Q: What does r2SCAN+U+rVV10 give for the (-113) face of triclinic Cu5O5N in P-1 (remark: may be polar)?
A: The specific surface energy is 1.15 J m⁻².